DFT results

AM05 gives the (11-20) surface of GaBN2 (space group P3m1) (5.7 Å film) an ionization potential (IP) of 5.08 eV.
r²SCAN predicts that Sr2PbF6 (space group Immm) has a B0 of 76 GPa.
PBEsol gives PbAt2 (space group R-3m) a theoretical E_gap of 1.46 eV.
PBEsol predicts that a neutral Y-site vacancy (site 1 of 2) in Y2Sc3AlN6 (space group C2) (calculated in a cell of 48 atoms) (remark: doubtful) has a total magnetic moment per cell of 0.196 μB and a largest atomic spin magnetic moment of 0.037 μB.
HSE06 predicts that Ni-site Pt in δ-Al3Ni2 (sublattice concentration 1/12) has an electronic density of states near the Fermi level (within about 0.4 eV) of 0.196 states/eV per atom.
MACE-MPA-0 (machine-learned potential) predicts that the (001) surface of NaTlO2 (space group I41/amd) (9.4 Å film) has a surface energy σ of 0.79 J/m2.
HSE06+D3(BJ) predicts that a neutral Ga-site vacancy (site 4 of 4) in InGa2AlSe4 (space group P3m1) (calculated in a cell of 48 atoms) has a theoretical largest gap near EF of 1.010 eV and a theoretical gap between the highest occupied and lowest unoccupied levels of 0.000 eV.
r²SCAN predicts that Cl substituting for S in Li2BaSiSSe3 (space group Cm) (1 in 8) has a total magnetic moment per cell of 1 μB and a largest atomic spin magnetic moment of 0.312 μB.